Task: estimate the PET-OMat-S (machine-learned potential) result for Al₃B₄N₇ (R3m, #160).
Answer: volume per atom 8 A^3/atom

Task: estimate the PET-OMat-S (machine-learned potential) result for WNb₃ (Pm3̄n, #223) (under +1.12% shear between [001] and [110]) (remark: without LO-TO splitting).
Answer: top zone-centre optical mode 298 cm-1

Task: estimate the GGA-PBEsol result for ZnMg₅S₃Se₃ (R3, #146).
Answer: E_f -1.2 eV/atom

Q: What does GGA-PBEsol give for AlGaAsSb (Pmm2, #25) (remark: without LO-TO splitting)?
A: The top zone-centre optical mode is 343 cm-1.

Task: estimate the r2SCAN+SOC result for TiHfBS (P3̄m1, #164).
Answer: average DOS within approximately ±0.2 eV of the Fermi level 0.447 states/eV per atom

Q: What does GGA-PBEsol give for SnCuRhTi (F4̄3m, #216) (remark: doubtful: the gap is so narrow that the bands may be crossed or inverted)?
A: The theoretical Eg is 0.0 eV.

Task: estimate the r²SCAN result for PbSnNb₁₀ (C2/m, #12).
Answer: theoretical Eg 0.0 eV

Task: estimate the MS0 result for Ni₂PtCoN (P4/mmm, #123) (remark: not the ground state).
Answer: average DOS within approximately ±0.4 eV of the Fermi level 0.622 states/eV per atom, spin polarization P close to the Fermi level -19.52 % and largest local spin magnetic moment μ_spin 1.919 μB

Q: What does MACE-MPA-0 (machine-learned potential) give for AlGa₂ScN₄ (P2/m, #10) (remark: without LO-TO splitting)?
A: The top zone-centre optical mode is 653 cm-1.

Task: estimate the r2SCAN0 result for SnCaTe₂ (P4/mmm, #123).
Answer: theoretical minimum direct energy gap 1.281 eV

Task: estimate the SCAN+rVV10 result for ScBrCl₂ (P1, #1).
Answer: volume per atom 27 A^3/atom

Task: estimate the vdW-DF2 result for Cd₇CaO₈ (P3m1, #156) (remark: doubtful: the gap is so narrow that the bands may be inverted).
Answer: electron effective mass 0.07 m_0